Computed values

N1 Nb1 Ta1 in P4/nmm, tetragonal / HISS+SOC / electronic DOS in a window of about ±0.2 eV centered on the Fermi energy: 0.418 states/eV per atom
MgZnO2 in P3m1, -2% biaxial strain in the (0001) plane / DFT-r2SCAN / E_strained − E_unstrained: 6.871 meV per atom / average in-plane normal stress (+ tensile, − compressive): -4.660 GPa
Ta1 Ti3 Zn2 in P-3m1, trigonal, constrained to the Ti3TaSn2 lattice / DFT-r2SCAN (remark: doubtful) / phonon contribution to the basal-plane electrical resistivity at 300 K: 258.2 micro-ohm cm / c-axis electron-phonon resistivity at 300 K: 183.0 micro-ohm cm / λep: 1.297 / electron mean free path (EMFP) at 300 K: 0.746 nm
Cd4ZnHgSe6 in P1 / DFT-PBEsol / transverse acoustic velocity vT in polycrystalline form: 1.667 km/s / Debye temperature derived from elastic moduli: 185.8 K